First-principles data

formula & system & method & remark & decadic logarithm of the ZPVE-corrected rate constant of the reverse reaction in s⁻¹ at 125 °C & decadic logarithm of the ZPVE-corrected rate constant of the reverse reaction in s⁻¹ at 400 °C \\
\hline
three-coordinated Si dangling-bond site (all three neighbours O) near the interface of SiO$_{2}$ on a Si(001) substrate, interface model 2 & 2.6 Å into the amorphous SiO2 from interface 1, total charge 0, reaction: Si• + NH3 → Si-NH2 + H & HISS + transition-state theory with a kT/h prefactor & one path at one site in one model; the bonds that change differ from those named; the released atom ends up bonded, not free; only one step of a longer route, starting from an intermediate; not checked against measurements & -1.0 & 4.9 \\
near-interfacial Ge DB with three back bonds to Si in a stack of SiO$_{2}$ on strain-relaxed (001) Si$_{0.75}$Ge$_{0.25}$ & 0.5 Å into the Si0.75Ge0.25 from interface 2, total charge 0, reaction: Ge• + H2O → Ge-OH + H & r2SCAN+rVV10 + transition-state theory with a kT/h prefactor & one path at one site in one model; the released atom ends up bonded, not free; an end point may not be fully relaxed; the products have a lower arrangement; not checked against measurements & 7.1 & 9.7 \\
N vacancy near the interface of Si$_{3}$N$_{4}$ on the polar faces of Al$_{0.25}$Ga$_{0.75}$N & 5.3 Å into the amorphous Si3N4 from interface 2, the N face, (000-1), of Al0.25Ga0.75N against Si3N4, total charge +2, reaction: H in the N vacancy → the vacancy + H on a nearby anion & HISS + transition-state theory with a kT/h prefactor & one path at one site in one model; a route with other bond changes is lower; the products have a lower arrangement; not checked against measurements & -3.5 & 3.4 \\
oxygen vacancy close to the Ge(001)–GeO$_{2}$ interface in structural model 2 & 1.5 Å into the Ge from interface 1, total charge 0, reaction: Ge-Ge + H2 → Ge-H + H-Ge & r2SCAN + transition-state theory with a kT/h prefactor & one path at one site in one model; the products have a lower arrangement; not checked against measurements & -2.3 & 4.1 \\
dangling bond on an In atom bonded to two P and one O, close to the interface of In-terminated InP(001) with Al$_{2}$O$_{3}$ & 0.4 Å into the InP from interface 2, the lower cation-terminated (001) face of InP against Al2O3, total charge 0, reaction: In-H + H2O → In-OH + H2 & r2SCAN + transition-state theory with a kT/h prefactor & one path at one site in one model; an end point may not be fully relaxed; not checked against measurements & -2.9 & 3.8 \\
near-interfacial V_O in an amorphous Al$_{2}$O$_{3}$/SiO$_{2}$ bilayer, both layers amorphous & 2.1 Å into the amorphous Al2O3 from interface 1, total charge +2, reaction: H in the O vacancy + H on a nearby anion → the vacancy + H2 & r2SCAN + transition-state theory with a kT/h prefactor & one path at one site in one model; an end point may not be fully relaxed; may include a change elsewhere in the stack; not checked against measurements & -0.2 & 5.4 \\
threefold-coordinated Ge atom with one dangling bond and three Ge neighbours, near the interface between Al$_{2}$O$_{3}$ and Ge(001) & 0.7 Å into the Ge from interface 1, the upper (001) face of Ge against Al2O3, total charge 0, reaction: Ge-H + H′2 → Ge-H′ + HH′ & r2SCAN+rVV10 + transition-state theory with a kT/h prefactor & one path at one site in one model; an end point may not be fully relaxed; more than one step, with one saddle converged; HSE06 and r2SCAN have different tops; not checked against measurements & 2.6 & 7.0 \\
an As dangling bond (backed by two Ga and one As) near the interface of Al2O3 on As-terminated GaAs(001) & 1.2 Å into the GaAs from interface 1, the upper As-terminated (001) face of GaAs against Al2O3, total charge 0, reaction: among the atoms of As• + HCl, a step that breaks Cl-H and forms As-H & r2SCAN + transition-state theory with a kT/h prefactor & one path at one site in one model; a more direct path may be much lower; not checked against measurements & -9.9 & -0.4 \\
near-interface In dangling bond back-bonded to two As and two O atoms at Al$_{2}$O$_{3}$ on In-terminated InAs(001) & 1.0 Å into the InAs from interface 1, the upper cation-terminated (001) face of InAs against Al2O3, total charge 0, reaction: In• + HF → In-F + H & RPBE + transition-state theory with a kT/h prefactor & one path at one site in one model; the released atom ends up bonded, not free; an end point may not be fully relaxed; may include a change elsewhere in the stack; a carrier stays in the bands, so the reacting atoms have another charge; not checked against measurements & 10.0 & 11.4 \\
a Si dangling bond (backed by three C) near the interface of nitrided SiO2 on the polar faces of 4H-SiC & 0.7 Å into the 4H-SiC from interface 1, the Si face, (0001), of 4H-SiC against nitrided SiO2, total charge 0, reaction: Si-F + H2O → Si-OH + HF & HSE06 + transition-state theory with a kT/h prefactor & one path at one site in one model; an end point may not be fully relaxed; not checked against measurements & -6.1 & 1.9 \\
SiO$_{2}$ on fully strained Si$_{0.5}$Ge$_{0.5}$(001) (a$_{∥}$ = a_Si) & Si dangling bond (backed by two Si and one Ge, a model of the Pb1 centre) near the interface, 1.0 Å into the Si0.5Ge0.5 from interface 1, total charge 0, reaction: Si• + H2O → Si-OH + H & r2SCAN + transition-state theory with a kT/h prefactor & one path at one site in one model; the released atom ends up bonded, not free; an end point may not be fully relaxed; the products have a lower arrangement; the end differs between HSE06 and r2SCAN; not checked against measurements & 2.5 & 7.0 \\
an O vacancy near the interface of amorphous HfO2 on amorphous SiO2 (model 2) & 5.3 Å into the amorphous SiO2 from interface 1, total charge 0, reaction: Si-Si + a free H atom → Si• + H-Si, or a bridge of H & r2SCAN + transition-state theory with a kT/h prefactor & one path at one site in one model; not checked against measurements & -7.8 & 0.9 \\
near-interfacial V_O in an amorphous La$_{2}$O$_{3}$/HfO$_{2}$ bilayer, both layers amorphous & 0.5 Å into the amorphous La2O3 from interface 1, total charge +2, reaction: among the atoms of H in the O vacancy + H on a nearby anion, a step that breaks La-O, La-O, La-O, La-O, La-H, Hf-O, Hf-H and O-H and forms La-H, La-O, La-O, La-O, La-H, La-H, O-H, Hf-O and Hf-H & HISS + transition-state theory with a kT/h prefactor & one path at one site in one model; a more direct path may be much lower; may include a change elsewhere in the stack; not checked against measurements & -0.5 & 5.2 \\
arsenic dangling bond with two Ga and one In back-bond neighbors near the interface between Al$_{2}$O$_{3}$ and In$_{0.5}$Ga$_{0.5}$As(110) & 1.0 Å into the In0.5Ga0.5As from interface 1, the upper (110) face of In0.5Ga0.5As against Al2O3, total charge 0, reaction: among the atoms of As• + HF, a step that breaks As-H and forms As-H & r2SCAN + transition-state theory with a kT/h prefactor & one path at one site in one model; a more direct path may be much lower; not checked against measurements & -14.8 & -3.2 \\
a regular Si-O bond near the interface of HfO2 on Si(001) & 0.1 Å into the Si from interface 2, the lower (001) face of Si against HfO2, total charge 0, reaction: Si-O + H2 → Si-H + H-O & HSE06 + transition-state theory with a kT/h prefactor & one path at one site in one model; the products have a lower arrangement; not checked against measurements & 4.7 & 8.3 \\
threefold-coordinated Si atom bonded to two Si and one O, close to the HfSiO$_{4}$/Si(001) interface & 0.7 Å into the Si from interface 1, the upper (001) face of Si against HfSiO4, total charge +1, reaction: Si-H + H on an anion → bare Si + H2 & r2SCAN + transition-state theory with a kT/h prefactor & one path at one site in one model; the same calculation in HSE06 missed its lab check & 10.6 & 11.8 \\
missing O atom near the interface of a Si$_{4}$O$_{5}$N$_{2}$ film on Si(001) & 4.7 Å into the amorphous Si4O5N2 from interface 1, total charge 0, reaction: among the atoms of Si-Si + HF, a step that breaks F-H and forms Si-H and Si-F & r2SCAN + transition-state theory with a kT/h prefactor & one path at one site in one model; a more direct path may be much lower; may include a change elsewhere in the stack; the products have a lower arrangement; not checked against measurements & -39.0 & -17.5 \\
host oxygen atom close to the amorphous SiO$_{2}$/β-Ga$_{2}$O$_{3}$($\bar{2}$01) interface & 0.4 Å into the amorphous SiO2 from interface 1, total charge +1, reaction: O-H → H on another O, sought towards the channel's middle & HISS + transition-state theory with a kT/h prefactor & one path at one site in one model; not checked against measurements & 7.6 & 10.0 \\
near-interfacial V_O in an amorphous ZrO$_{2}$/Al$_{2}$O$_{3}$ bilayer, both layers amorphous & 0.6 Å into the amorphous ZrO2 from interface 1, total charge 0, reaction: the O vacancy + H2 → 2 H on its cations & r2SCAN + transition-state theory with a kT/h prefactor & one path at one site in one model; the H2 is bound to the site; an end point may not be fully relaxed; more than one step, with one saddle converged; not checked against measurements & -0.9 & 5.0 \\
dangling bond on an In atom bonded to two As and one O, close to the interface of In-terminated InAs(001) with HfO$_{2}$ & 0.3 Å into the InAs from interface 1, the upper cation-terminated (001) face of InAs against HfO2, total charge 0, reaction: In• + NH3 → In-NH2 + H & RPBE + transition-state theory with a kT/h prefactor & one path at one site in one model; the released atom ends up bonded, not free; not checked against measurements & 3.3 & 7.4 \\
Si₂Ge≡Si• centre near the HfO$_{2}$/SiO$_{2}$/Si$_{0.5}$Ge$_{0.5}$(001) interface, Si$_{0.5}$Ge$_{0.5}$ pseudomorphically strained to Si & 0.5 Å into the Si0.5Ge0.5 from interface 1, the upper (001) face of Si0.5Ge0.5 against SiO2, total charge 0, reaction: Si-H → bare Si + H in a nearby bond & HISS + transition-state theory with a kT/h prefactor & one path at one site in one model; the products have a lower arrangement; the same calculation in HSE06 missed its lab check & 3.9 & 7.8 \\